Calculated properties

formula & system & theory & remark & computed impurity-band centre of the third-lowest majority-spin in-gap band, measured from the valence-band maximum [eV] & computed bottom of the third-lowest majority-spin impurity band in the gap (above the valence band edge) [eV] & computed top of the third-lowest majority-spin impurity band in the gap (above the valence band edge) [eV] & electron filling of the third-lowest in-gap impurity band in the majority-spin channel [%] & share on Mo of the third-lowest majority-spin impurity band in the gap [%] & share on Mo's neighbors of the third-lowest majority-spin impurity band in the gap [%] \\
\hline
Mo_Mg-doped MgZnO$_2$ (Pmc2_1, 3.12% of Mg sites, 6.6×10^20 cm^-3) & ordered alloy, periodic array of neutral dopants, at the undoped r2SCAN lattice, site symmetry 1, no spin-orbit coupling & TASK on r2SCAN geometries & not checked against measurements; another form is close in energy, and other methods may prefer it; dopant states pin the Fermi level, so the carrier count is an estimate & 3.31 & 3.28 & 3.32 & 100 & 69 & 21 \\